Cs2MgI2Cl2 [I4/mmm] by r2SCAN+D3(BJ) → mixing energy relative to Cs2MgCl4 and Cs2MgI4 in the I4/mmm structure -18.43 meV/atom